| Formula | Case | Functional | Remark | Quadrupole coupling C_Q of ¹⁷O [MHz] |
|---|---|---|---|---|
| a-InGaZnO₄ obtained at a quenching rate of 270 K ps⁻¹ | O atom (bonded to 1 In, 1 Ga and 1 Zn; 3.82 Å from the defect) at an O vacancy (charge 0; the missing O was bonded to 1 In, 1 Ga and 2 Zn; nearest metals Ga at 1.5 Å, In at 1.9 Å, Zn at 2.2 Å, Zn at 2.5 Å and In at 3.5 Å) | LAK on r²SCAN geometries | such values missed their lab check; a learned potential made the glass; the sign means little, as η is near 1 | 4.00 |